compound & symmetry & system & functional & remark & result \\
\hline
Si-doped layered hexagonal AlN with charge-compensating cation vacancies (Si on 12.5%, vacancies on 4.17% of cation sites), layers held flat & - & cell and ions relaxed to zero stress, single Al40Si6N48 SQS cell & r2SCAN+rVV10 & not checked against measurements & energy referenced to the wurtzite polymorph 221.8 meV per formula unit \\
germanium-I & - & interstitial aluminum atom (Al(i)), charge state +1, free-carrier scattering neglected, defect concentration 1 × 10²⁰ cm⁻³ & HSE06 (partly with r2SCAN force constants) + T-matrix and Boltzmann transport & the same calculation in r2SCAN missed its lab check on dopants that give free carriers; from a small supercell, whose images affect the defect strongly & relative reduction in κph (300 K) 31 %; increase in thermal resistivity at room temperature 6.9 m K/kW \\
c-boron monoarsenide & - & interstitial titanium atom (Ti(i)), chemical potentials referenced to the elemental phases & r2SCAN with HSE06 band edges & a lower state may be missing; not checked against measurements & E_form (EF at midgap) 3.69 eV; energetically most favorable charge state, Fermi level halfway between VBM and CBM 1 e \\
H adsorbed on clean Al(100), coverage 18.9 nm⁻² & - & removal of one surface atom as AlH3(g), cell area 1.27 nm² & RPBE//r2SCAN+rVV10 & not checked against measurements; an upper bound & removal energy at the easiest site found, with any ligands taken from the surface 0.97 eV \\
Ru (elemental ruthenium) & P6_3/mmc, No. 194 & [0001] tensile test under a steady hydrostatic tensile preload of 2 GPa, otherwise free to deform, stress and strain zeroed after preloading & r2SCAN & past the first instability in r2SCAN & strain perpendicular to both the pulling direction and [2-1-10] at 22.5% axial extension -3.6 % \\
two-atom system of uncharged Ru and In in free space & - & lowest-energy state found, zero impact parameter, as a function of c.m. collision energy & scalar-relativistic ωB97M-V & not checked against measurements & minimum approach distance at an energy of 1000 eV 0.703 Å; minimum approach distance at an energy of 3000 eV 0.505 Å \\
cubic In2O3 (Ia-3) doped with 1.9×10²¹ cm⁻³ Si (6.25% of the In sites) & - & neutral dopant in a periodic supercell, site coordinated by 6 O, undoped r2SCAN lattice parameters, site symmetry -3, without SOC & TASK on r2SCAN geometries & not checked against measurements; another form is close in energy, and other methods may prefer it & energy shift of the top of the valence band on doping, with the cores of the host atoms lined up 0.001 eV; spectral weight retained by the valence band edge 79 %; Si character of the VBM 0.1 %; doping-induced conduction band edge shift (aligned at the host cores) -0.183 eV; spectral weight retained by the conduction band edge 97 %; Si share of the CB edge 1.9 % \\
gas-phase dissociation AlH(OMe)2 → Al(OMe)2 + H & - & - & PBE0-D3(BJ)//ωB97X-D3(BJ) & not checked against measurements & ΔE_diss(0 K) 3.45 eV \\
RuAl(110) slab, initially bare, with N surface coverage of 1.0 atoms per square nanometre & - & reaction NH3(g) → N(surface) + 3/2 H2(g), cell area 1.00 nm² & RPBE//r2SCAN+rVV10 & r2SCAN+rVV10 missed its lab check; r2SCAN+rVV10's magnetism here may be an artefact & mean energy change of the reaction on going from zero to this coverage 0.39 eV \\
H-terminated Si(110) except at the reaction site & - & reaction BH3(g) → BH2* + H* (dissociative adsorption) at two bonded surface atoms (bare Ge and bare Ge), surface supercell of 1.25 nm² & r2SCAN+rVV10 & - & R(B-Ge) in the transition-state geometry, new bond 2.05 Å; R(H-Ge) in the transition-state geometry, new bond 1.60 Å; transition-state interatomic distance of the B–H bond broken in the reaction 1.78 Å; lower bound on ν‡ (imaginary mode, absolute value) 429 1/cm \\
the gas-phase reaction Si(CH3)3(NHSi(CH3)3) + cyclo[NHSiH2NHSiH2] → Si(CH3)3(NHSiH2NHSiH2NHSi(CH3)3) & - & second reactant: a molecular model of a silazane ring of two Si; surface modeled: silicon nitride & PW6B95-D3(BJ)//ωB97X-D3(BJ) & not checked against measurements; a structure keeps a stray imaginary mode & ΔrH(298 K) -103.9 kJ/mol \\
hydroxylated α-Al2O3(0001) slab with 15.3 bridging OH per nm² of surface & - & ordered monolayer of the aminosilane C16H21NSi (O-H* + R-SiMe2(NMe2) → O-SiMe2R* + HNMe2, R = biphenyl-4-yl) & BEEF-vdW on rev-vdW-DF2 geometries & not checked against measurements; a small difference, which magnifies errors; at one density or more, includes a rearrangement of the surface & incremental reaction energy per added molecule (2.56 → 3.41 nm⁻², negative if exothermic) 0.8 eV \\
surface step CHCHC(O)CCHC* + O* → CCHC(O)CCHC* + OH* on the (110) face of molybdenum & - & - & RPBE//rev-vdW-DF2 & - & Ea relative to separately adsorbed reactants 1.61 eV \\
6-layer MoS2 slab with the stacking sequence AbA BcB AbA BcB AbA BcB & - & stacking sequence read from the bottom up, capital letters denote anions & r2SCAN+rVV10 & - & lattice constant (fixed at the monolayer value) 3.171 Å; Δφ (electrostatic potential in vacuum, above minus below) -53.9 mV; out-of-plane polarization P_2D (positive upward) -0.477 pC/m \\
clean a-InGaZnO4 slab & - & O atom (in C6H15O3Si; bonded to C and Si, and to Zn of the surface) of reacted Si(OEt)4 (split into C6H15O3Si (on O and Zn) and C2H5O (on Zn)), surface coverage 0.86 nm⁻² & r2SCAN+rVV10 & one small patch, and a learned potential made the glass; other products may be lower & length of the O–C bond 1.46 Å; length of the O–Si bond 1.65 Å; adsorbate–surface O–Zn bond length 2.10 Å; z coordinate relative to the highest non-hydrogen atom of the slab without adsorbate -1.4 Å \\
Na2Si2O5 in non-crystalline form & - & reaction Na-O + H2O → Na-OH + H-O of one molecule with one Na-O bond, at a representative 2.23 Å Na–O bond, with the attacked Na coordinated by 5 O, and the leaving O by 1 Si and 3 Na at 97°, 97° and 134° to that bond & rev-vdW-DF2 on r2SCAN+rVV10 geometries & barely checked against measurements; a learned potential made the glass; other bonds change too; probably about 0.2 eV too low, to judge by coupled cluster on molecules; the search is unsure in glasses with a metal; includes the molecule's move from another atom, where it may react more easily; the attacked bond doesn't fully break & activation energy relative to the molecule's lowest-energy state next to the bond 1.65 eV \\
amorphous SiO2 of ordinary density, built by bond switching & - & reaction Si-O + NH3 → Si-NH2 + H-O of one molecule with one Si-O bond, at one 1.61 Å bond picked as typical, with the attacked Si bonded to 4 O, and the leaving O to 2 Si at an angle of 132° to the bond & transition-state theory on r2SCAN+rVV10 & not checked against measurements; the glass is a bond-switching model; may be several orders of magnitude too high; the attacked bond doesn't fully break; no tunnelling or back reaction & decadic logarithm of the rate coefficient in s⁻¹ for a molecule in the site neighbouring the bond at 25 °C -22.7; log₁₀ of the pseudo-first-order rate constant per bond in s⁻¹, in equilibrium with gas at 1 bar and 25 °C -25.3 \\
wurtzite-structure AlN containing 12.5 at.% calcium and 12.5 at.% zirconium relative to total cations & - & 0 GPa, one Al36Ca6Zr6N48 quasirandom supercell, spatially uniform +P to −P switching through P6_3/mmc & r2SCAN+rVV10 & - & mean anion displacement between the two polarization states, relative to the cations 1.114 Å; average dynamical charge per anion along the switching path -3.02 e \\
Ni adatom on Ti(0001) & - & - & transition-state theory on r2SCAN+rVV10 with PBEsol's prefactor & this method missed its lab check on barriers; only a scale, as the barrier is under 3 kT & site-to-site jump frequency per path along the easiest direction at 250 °C 2.3e+11 s⁻¹; site-to-site jump frequency per path along the easiest direction at 400 °C 4e+11 s⁻¹ \\
Rh grown pseudomorphically on Ta(110) & - & - & PBEsol & the same calculation in r2SCAN+rVV10 missed its lab check on wetting & energy change per atom on transferring metal from its unstrained bulk to monolayer 1 (negative when it wets) -0.71 eV; formation energy per atom of monolayer 2 relative to the unstrained bulk metal 0.79 eV; formation energy per atom of monolayer 3 relative to the unstrained bulk metal 0.24 eV; Δγ for the first monolayer, bulk-metal reference -1.49 J/m²; adsorption energy per atom of the first monolayer, free-atom reference (positive = exothermic) 7.38 eV; subsurface burial energy of the first monolayer, per atom (negative if burial is favored) 0.31 eV \\
splitting of the adsorbed aluminum acetylacetonate complex Al(acac)I2 into surface-bound Al(acac)I and I species on RhAl(110) terminated by a mixed Al–Rh plane & - & acac: acetylacetonate & optB88-vdW//rev-vdW-DF2 & the same calculation in rev-vdW-DF2 missed its lab check; an adsorbate has partly split; the barrier may be too low, as DFT didn't follow the whole path & barrier height from the adsorbed reactant to the transition state 0.11 eV \\
chlorine-passivated germanium (001) surface with 2×1 periodicity & - & neutral C atom on Ge's site, surface supercell of 1.28 nm² & r2SCAN+rVV10 & - & mean C-host bond distance (C in the 6th atomic layer) 2.10 Å; mean length of the C atom's bonds to the host (in the ninth atomic layer) 2.10 Å \\
O vacancy with 2 added H atoms near the amorphous Al2O3/amorphous InGa3Zn2O8 interface & - & 1.2 Å deep in a-Al2O3, measured from interface 1 & HSE06 & one site in one model; one charge is only metastable; includes a wider rearrangement of the stack; this method missed its lab check & Et − Ev (+2/+1), a-InGa3Zn2O8 4.63 eV \\
monoclinic hafnium(IV) oxide & - & ruthenium-for-hafnium substitution (Ru(Hf)), charge +2, spin 1, about C1 symmetry, nucleus: O with 1 Ru at 2.03 Å and 3 Hf at 2.22 to 2.35 Å, 2.03 Å from the atom with the most spin & DD-PBE0 on HSE06 geometries & - & ¹⁷O isotropic hyperfine coupling constant -4.69 MHz; ¹⁷O anisotropic hfi parameter (A∥ − a)/2 5.27 MHz; electric quadrupole interaction constant eQV_zz/h of O-17 -6.10 MHz; spin-up minus spin-down electron count in the atom's Voronoi cell 0.079 electrons \\
amorphous Si3N4 with surface densities of 4.3 NH2 and 4.3 NH per nm² & - & TiCl4 adsorbed on a full inhibitor layer of acetic acid (bound by AcOH + NH2* → C2H3O2* + NH3; 4.3 per nm²), less one molecule per cell,, supercell area of 1.16 nm² & r2SCAN+rVV10 & one patch of a glass that a learned potential made; the slab has a lower form & shortest distance from the molecule's Cl to the surface's H 2.25 Å; shortest distance from the molecule's Ti to the surface's N 2.27 Å; d_min(Ti_molecule–O_inhibitor) 2.06 Å; z-position of the precursor Ti relative to the top heavy atom of the undisturbed layer -0.6 Å; net Bader charge on the adsorbed molecule -0.17 e \\
a shorted capacitor of polar (Pca21) Hf0.5Zr0.5O2 (001) between W(110) electrodes & - & 8 cation planes thick, ordered alloy, bcc W strained to fit the film, abrupt single-domain model, polarization counted from cubic fluorite, with Al in place of all the outermost cations and 1/2 O removed for each outermost cation at its top interface, polarized away from the top interface, at the interface that the polarization points away from & r2SCAN+rVV10 & not checked against measurements; the film reconstructed here & height of the first electrode layer above the film's outermost cations 2.72 Å; electrode rumpling (first atomic layer) 0.39 Å; area-normalized Bader charge of the adjacent half-electrode 2.11 e/nm²; Bader atomic charge averaged over the film's outermost O atoms -1.31 e; greatest out-of-plane protrusion of the film's O atoms past its interfacial cation layer 1.53 Å \\
the reaction BOC(CH3)(CHC(CH3)(O))* → acac* + B* on Ir(111) & - & acac: acetylacetonate & RPBE//rev-vdW-DF2 & - & barrier height from the adsorbed reactant to the transition state 1.60 eV \\
gaseous Ni(C2H4)(CO)3 & - & name: tricarbonyl(ethylene)nickel & r2SCAN-D4//ωB97X-D3(BJ) & not checked against measurements; the double hybrid and the other functionals disagree & VIE 8.31 eV; adiabatic ionization potential 8.20 eV \\
the gas-phase dissociative electron attachment e⁻ + CHClBr2 → CHBr2⁻ + Cl & - & - & B2GP-PLYP-D3(BJ)//ωB97X-D3(BJ) & not checked against measurements & thermodynamic threshold (T = 0 K) 1.49 eV \\
polar Pca2₁ phase of HfO2 with 6.25 cat.% Ca and compensating vacancies on 3.12% of O sites & - & biaxially strained (+2%) (001) film, one Hf30Ca2O62 special quasi-random supercell, monodomain state, direction 1 the long axis and direction 3 the polar axis, with P measured from fluorite & r2SCAN & not checked against measurements & elastic constant C11 201 GPa; elastic constant C22 340 GPa; elastic constant C33 344 GPa; elastic constant C23 100 GPa; elastic constant C13 55 GPa; elastic constant C12 54 GPa \\
amorphous In-Ga-Zn oxide (In:Ga:Zn = 1:3:6) & - & O atom (bonded to 1 Ga and 3 Zn at 1.89 to 2.20 Å), defect-free, quenched sample 1 & HSE06 on r2SCAN geometries & such values missed their lab check; a learned potential made the glass & ¹⁷O quadrupolar coupling constant C_Q 2.96 MHz \\
H-passivated Si(001)-2×1, except at the reaction site, with a single subsurface Sb atom just below that site & - & reaction SiH2Cl2(g) → SiH2Cl* + Cl* (dissociative adsorption) at the two atoms of one dimer (bare Si and bare Si), surface supercell of 2.36 nm² & r2SCAN+rVV10 & not checked against measurements & reactant adsorption energy (negative if bound) -0.37 eV; E_rxn (product vs. separated reactants) -1.48 eV \\